Simulation summary

LDA predicts that the calcium cobalt molybdenum oxide Ca2CoMoO6 in I4/m, #87 has a DOS within ~0.4 eV of EF of 0.358 states/eV per atom, a spin polarization P close to the Fermi level of -74.32 % and a maximum site-projected spin moment of 2.485 μ_B.
r²SCAN gives Y_K in potassium copper sulfide KCu4S3 in P4/mmm, #123 (site fraction 1/4) an energy of substitution of -1.11 eV.
HISS predicts that Ti_Cr in a sheet of chromium(III) iodide (CrI3) (site fraction 1/8) has a calculated E_gap (HOMO-LUMO) of 2.304 eV, a net μ_spin per cell of 22 μ_B and a maximum site-projected spin moment of 3.355 μ_B.
DSH gives vanadium replacing Ge in scheelite-type zirconium orthogermanate (site fraction 1/8) (remark: doubtful) a calculated max. energy gap near EF of 5.146 eV.
r²SCAN+rVV10 gives a neutral Hg vacancy in CdHgSeTe in R3m (28-atom cell, from the pure elements) (remark: doubtful: it includes the strain energy of another functional's geometry) a formation enthalpy of 2.20 eV.
GGA-PBEsol gives Ru_Ni in trinickel silicide (Ni3Si) in Pm-3m, #221 (site fraction 1/24) a DOS within ~0.4 eV of EF of 0.739 states/eV per atom.
GGA-PBEsol predicts that neutral Ga_In (site 1 of 2) in In4GaTe3Se2 in C2/m, #12 (30-atom supercell, referenced to the pure elements) has a formation enthalpy of 0.17 eV.
evGW0@r²SCAN predicts that As_O (next to 2 Cd and 2 Zn) in cadmium zinc oxide CdZn4O5 in Imm2, #44 (site fraction 1/15) (remark: doubtful) has a calculated max. energy gap near EF of 0.921 eV and a calculated E_gap (HOMO-LUMO) of 0.921 eV.
MS1 gives WMoSSe3 in P2/m, #10 (remark: doubtful) an average electron effective mass of 0.62 mₑ.
mBEEF predicts that the Ti-Pd-Pt compound Ti2PdPt in C2/m, #12 (remark: doubtful: it includes the strain energy of another functional's geometry) has a formation energy referenced to the Pmma phases of TiPt and TiPd of -10.95 meV per atom.
HSE06 gives Cs_Rb (6-fold site) in rubidium cadmium bromide Rb4CdBr6 in R-3c, #167 (site fraction 1/16) a calculated max. energy gap near EF of 4.452 eV and a calculated E_gap (HOMO-LUMO) of 4.452 eV.
HSE06 gives neutral V_Sr in Sr-Ag-Al compound SrAgAl6 in P4/mmm, #123 (32 atoms/cell) a DOS within ~0.4 eV of EF of 0.251 states/eV per atom.
HSE06 predicts that the (0 0 1) surface plane of Zr-Ni compound Zr2Ni7 in C2/m, #12 (film thickness 6.0 Å) has a DOS within ~0.2 eV of EF of 0.701 states/eV per atom.
HSEsol gives Ge_As in a sheet of AsP (dopant: Ge, 6.25%) an E_vac − E_CBM of 4.69 eV.
vdW-DF2 predicts that Bi substituting for Sn in Pb3SnS4 in Pm (1 in 4) has a calculated E_gap (HOMO-LUMO) of 0.000 eV.
PBEsol+DMFT gives Pb_V in L12 VPd3 (site fraction 1/8) (remark: not the ground state) a highest long-lived on-site d-electron moment in the paramagnetic (PM) phase of 2.020 μ_B and an instantaneous d-shell moment (maximum over sites) of 2.580 μ_B.
HSE06 gives Mn substituting for Cr in WCr4Al in F-43m (1 in 16) (remark: doubtful: it includes the strain energy of another functional's geometry) an energy of substitution of 0.79 eV.
HSE12s predicts that As substituting for Si (4-fold site) in Ca2Rh4AlSi3 in C222 (1 in 9) has a DOS within ~0.4 eV of EF of 0.325 states/eV per atom.
HSEsol predicts that a (001) film of CrAl2 (about 12 Å thick, with Mg for the outermost Al) (remark: doubtful) has a vacuum work function of 3.97 eV.
PET-MAD-S 1.6 (machine-learned potential) gives the palladium thallium bromide PdTl2Br6 in Fm-3m, #225 an E_f of -0.80 eV/atom.
GGA-PBEsol gives a neutral S vacancy (next to 2 Cd and 4 Sn) in Cd4SnS5 in I4/mmm (50-atom cell, from the pure elements) a formation enthalpy of 1.25 eV.
mBEEF predicts that neutral Rh_Al (site 4 of 4) in Rh-Ni-Al compound Rh2Ni5Al7 in P2/m, #10 (28 atoms/cell) has a DOS within ~0.4 eV of EF of 0.488 states/eV per atom.
GGA-PBEsol gives the (0 0 1) surface plane of thallium iron bromide TlFeBr4 in Pnna, #52 (film thickness 10.1 Å) (remark: not the ground state) a γ_surf of 0.04 J/m².
HSE06 gives the (10-10) surface plane of Hf-Rh-Au-Al compound Hf3RhAu2Al3 in P-62m, #189 (film thickness 17.3 Å) a vacuum work function of 3.65 eV.
r²SCAN+SOC gives a neutral Ar interstitial in RhP3 in Im-3 (32-atom cell, Rh-rich) (remark: doubtful: it includes the strain energy of another functional's geometry) a formation enthalpy of 1.24 eV.
N12 predicts that the (0 0 1) surface plane of Au-Ga-Al compound Au3Ga2Al in Pmmn, #59 (film thickness 15.7 Å) has a DOS within ~0.2 eV of EF of 0.300 states/eV per atom.
r²SCAN predicts that neutral V_Pd (site 2 of 5) in Hf-Pd-Ag compound Hf3Pd12Ag in P4/mmm, #123 (32 atoms/cell) has a DOS within ~0.4 eV of EF of 0.376 states/eV per atom.
r²SCAN gives the (10-11) surface plane of Ba-Sr-In compound Ba3Sr2In4 in P-3m1, #164 (film thickness 9.2 Å) a DOS within ~0.2 eV of EF of 0.539 states/eV per atom.
PET-MAD-S 1.6 (machine-learned potential) gives the lanthanum nitride LaN2 in I4/mmm, #139 (remark: doubtful: the cell is unstable against strain in DFT) a stiffness matrix element C44 of 41.72 GPa and a Poisson's ratio from the Hill-averaged bulk and shear moduli of 0.303.
GGA-PBEsol predicts that the (1 1 0) surface plane of Rh-Pd compound RhPd8 in I4/mmm, #139 (film thickness 17.4 Å) has a vacuum work function of 5.19 eV.
PBEsol+D3(BJ) gives a (11-20) slab of cesium potassium hydride Cs4KH5 (~9 Å thick, indexed on the ordered crystal's axes, outermost Cs replaced by Li) (remark: doubtful) a calculated minimum direct band gap of 3.439 eV.
LDA gives the (1 0 0) surface plane of strontium cerium iodide SrCeI4 in C2/c, #15 (film thickness 8.3 Å) a DOS within ~0.2 eV of EF of 2.049 states/eV per atom, a spin polarization P close to the Fermi level of 94.43 % and a maximum site-projected spin moment of 1.145 μ_B.